DFT (r2SCAN) run on ordered Ga0.75Al0.25P (P-43m), Rh at the Ga position, an ordered alloy finished: distance from the Rh atom to its nearest neighbour, P (charge +2) = 2.28 Å, displacement of the Rh atom from the lattice site (charge +2) = 0.02 Å, distance from the Rh atom to its nearest neighbour, P (charge +1) = 2.30 Å, displacement of the Rh atom from the lattice site (charge +1) = 0.09 Å, distance from the Rh atom to its nearest neighbour, P (charge -2) = 2.30 Å, displacement of the Rh atom from the lattice site (charge -2) = 0.18 Å